Computed values

Formula & Case & Theory & Remark & Infrared intensity (per cell, field normal to the surface) [km/mol] \\
\hline
β-Si3N4(0001) with 6.0 F and 6.0 NH per nm² & band of the N-H stretch of weakly hydrogen-bonded NH bonded to two Si (9 modes per cell), computational cell 1.5 nm² in area & r2SCAN+rVV10 & not checked against measurements & 150 \\